| compound | symmetry | system | theory | remark | result |
|---|---|---|---|---|---|
| Mo3S5Te | - | 2D sheet | DFT (LDA) | doubtful | electron affinity 3.92 eV |
| Li2SrPH | Cmcm | - | hybrid DFT (HSE06) | - | calculated band gap 2.15 eV |
| Pt2ScZn | P4/mmm | neutral vacant Sc site (VSc), relative to the pure elements, supercell of 32 atoms | MACE-MPA-0 (machine-learned potential) | - | defect formation energy 3.77 eV |
| LaPd4Zn8 | C2/m | Ni dopant on a Zn site (NiZn) (14-fold site), 1 of 16 replaced | HSE12s | - | density of states within about 0.4 eV of the Fermi level 0.374 states/eV per atom |
| Mg6Pd2Zn | P-3m1 | Ag dopant on a Mg site (AgMg) (next to 3 Mg, 3 Pd and 1 Zn), 1 of 24 replaced | DFT (r2SCAN) | doubtful: the cell, or its vacuum, may be too small for this result | mean distance from the doped site to its 7 nearest neighbours 2.741 Å |
| SrAgAuSnS4 | C2 | - | AM05 | - | mean electron mass 0.39 m_e |
| CoNiSi | Pnma | - | MACE-MPA-0 (machine-learned potential) | - | volume 10.7 Å³/atom |
| SrMgAu | Pnma | (010) surface, 6.7 Å film | BEEF-vdW | - | density of states within about 0.2 eV of the Fermi level 0.640 states/eV per atom |
| Ba2MoO4 | I4/mmm | neutral vacant Mo site (VMo), relative to the pure elements, supercell of 35 atoms | TM | doubtful: it includes the strain energy of another functional's geometry | defect formation energy 1.35 eV |
| MoN4Ta2W | P3m1 | P dopant on a N site (PN) (next to 6 Ta), 1 of 16 replaced | DFT (r2SCAN) | - | substitution energy 3.17 eV |
| W7Co6 | R-3m | (10-11) surface, 12.2 Å film | hybrid DFT (HSE06) | - | calculated band gap 0.00 eV |
| FeCo3Ni3 | P63/m | (0001) surface, 10.0 Å film | DFT (r2SCAN) | doubtful | density of states within about 0.2 eV of the Fermi level 0.573 states/eV per atom; spin polarisation near the Fermi level -64.13 % |